First-principles data

Cu2ZnPbS4 (I-4, no. 82), (100) surface plane, 13.9 Å thick layer
functional: r²SCAN
electronic DOS in a window of about ±0.2 eV centered on the Fermi energy: 0.634 states/eV per atom

Ag3Al (Pmmn), (100) surface, 9.2 Å film
functional: LDA
remark: doubtful
electronic DOS in a window of about ±0.2 eV centered on the Fermi energy: 0.328 states/eV per atom

InSn2 (P21), (001) surface, 9.0 Å film
functional: PBE
electronic DOS in a window of about ±0.2 eV centered on the Fermi energy: 0.452 states/eV per atom

TaWMo (Fmm2, no. 42), (010) surface plane, 9.1 Å thick layer
functional: PBEsol
electronic DOS in a window of about ±0.2 eV centered on the Fermi energy: 0.795 states/eV per atom